When C10H18Br2N4Se2Sn (space group P-1) is calculated with GAM (remark: doubtful), the harmonic mean of the directional hole effective masses is 2.666 m₀.
Experimentally, unstrained CoFe (phase not stated) has a band gap of 0 eV (metallic, no gap). We ran HSE12s on B2 CoFe (space group Pm3̄m) (uniaxial strain ∥ [001]: +0.8%) and found that its calculated VBM–CBM gap is 0.00 eV.